DFT results

ωB97M-V//ωB97X-D3(BJ) gives the gas-phase ion-pair formation e⁻ + As2 → As⁺ + As⁻ + e⁻ (parent molecule: diarsenic) (remark: not checked against measurements; an atom's spin-orbit lowering may be too small) a 0 K thermochemical threshold energy of 12.44 eV.
r²SCAN predicts that an O atom (bonded to 2 In and 1 Zn; 2.33 Å from the defect) at an O vacancy (charge 0; the missing O was bonded to 2 In, 1 Ga and 1 Zn; nearest metals In at 1.6 Å, In at 2.0 Å, Zn at 2.5 Å, Ga at 2.8 Å and Zn at 3.6 Å) in amorphous InGaZnO_x (In/Ga/Zn molar ratio 5/1/3) (remark: not checked against measurements; a learned potential made the glass; with the core hole its sign may differ) has an initial-state O 1s core-level binding energy shift relative to the O average in the defect-free film of -0.38 eV and a change in the atom's initial-state O 1s binding energy on introducing the defect of 0.38 eV.